First-principles data

We ran r²SCAN+D3(BJ)-ATM on CuInW2O8 [C2/c] and found that its energy of formation is -2.02 eV per atom. When Cd<sub>4</sub>HgS<sub>3</sub>Te<sub>2</sub> [R3m] is calculated with r²SCAN+D4+SOC (remark: doubtful: it includes the strain energy of another functional's geometry), the energy of formation is -0.57 eV per atom. When CaNi<sub>3</sub> [R-3m] is calculated with RPA@r²SCAN (remark: doubtful: it includes the strain energy of another functional's geometry), the energy of formation is 0.03 eV per atom. We ran OFR2 on ScAlGe [P-62m] and found that its energy of formation is -0.55 eV per atom. When LaPdSn [P-62m] is calculated with vdW-DF-cx, the energy of formation is -0.94 eV per atom. When Cs<sub>4</sub>AuCl<sub>3</sub> [Pm-3m] is calculated with BEEF-vdW, the energy of formation is -1.73 eV per atom. We ran LDA on MgAg<sub>3</sub> [P6<sub>3</sub>/mmc] (remark: doubtful: it includes the strain energy of another functional's geometry) and found that its energy of formation is -0.16 eV per atom. When MgBeSi<sub>2</sub>P<sub>4</sub> [I-4] is calculated with LAK (remark: doubtful: it includes the strain energy of another functional's geometry), the energy of formation is -0.44 eV per atom. When MgHgSiGeAs<sub>4</sub> [I-4] is calculated with AM05, the energy of formation is -0.13 eV per atom. We ran r²SCAN on NbSi<sub>2</sub>C<sub>3</sub> [P6<sub>3</sub>mc] and found that its energy of formation is -0.08 eV per atom. When ZrTi<sub>3</sub>Ta<sub>4</sub>Si<sub>4</sub> [Amm2] is calculated with r²SCAN+SOC, the energy of formation is -0.60 eV per atom. When In3GaAlAs2Sb3 [Cm] is calculated with GGA-PBEsol, the energy of formation is -0.14 eV per atom.